Computed values

TlAlO₂ in P2₁3, No. 198 by a fit to the RPA's screening (on r²SCAN's bands) -> inverse screening length 1.24 Å⁻¹